HSE06@PBE predicts that a nanosheet of 3R-MoS2 (number of layers: 3) has a calculated bandgap of 1.5 eV.
PET-OMat-S (machine-learned potential) predicts that Hf8C5 (R-3m, rhombohedral) has a heat of formation of -0.8 eV atom⁻¹.
DFT-PBEsol gives Te substituting for Sb in KMgSb (P63mc) (1 in 8) an a-axis lattice constant of 4.799 angstrom, a cell length c of 11.77 angstrom, a ⟨d⟩ from the doped site to its 3 NNs of 2.878 angstrom and a volume change per atom of 0.893 %.
DFT-PBE gives the point defect O(N) (3-fold site) in Sr6GaN5 (P63/mcm, hexagonal) (on 1 of 10 sublattice sites) a calculated largest spacing between adjacent energy levels near the Fermi level of 0.541 eV and a calculated energy gap between occupied and unoccupied states of 0.000 eV.
DFT-PBEsol gives a nanosheet of Ga2TeS an ionization potential (IP) of 5.6 eV.
PW91 predicts that the (11-20) surface of NbGeCSi (P3m1) (3.7 Å film) (remark: doubtful) has an average DOS within approximately ±0.2 eV of the Fermi level of 0.600 states/eV per atom.
DFT-PBEsol gives the neutral point defect C(Ge) in Sn2CGe (P-4m2, tetragonal) (32-atom cell, μ_i = μ_i(pure element)) (remark: doubtful: it includes the strain energy of another functional's geometry) a formation energy E_f of 1.5 eV.
MACE-MPA-0 (machine-learned potential) predicts that a tetragonal BaO2(0 0 1) slab (13.7 Å thin film) has a γ_surf of 0.4 J/m2.